Simulation summary

transition-state theory on optB88-vdW//r2SCAN+rVV10 (no better than guessing on published processes) predicts that the initial uptake of tetrakis(dimethylamido)hafnium with no inhibitor on bare W(110) versus methylated amorphous SiO2 (a model of SiOCH), with 2.8 Si-CH3 and 1.4 OH per nm² (precursor at 10 Pa) (remark: r2SCAN+rVV10 missed its lab check on sticking probabilities; first steps on ideal surfaces, not a film's selectivity; one patch of a glass that a learned potential made; the slab may have a lower form; this approach missed its lab check on selectivity; uptake on SiOCH may be too high; uptake on W(110) may be too high) has a log10 of the uptake rate on W(110) over that on SiOCH (150 °C) of 0.0, a log10 of the uptake rate on W(110) over that on SiOCH (250 °C) of 0.0 and a log10 of the uptake rate on W(110) over that on SiOCH (350 °C) of 0.0.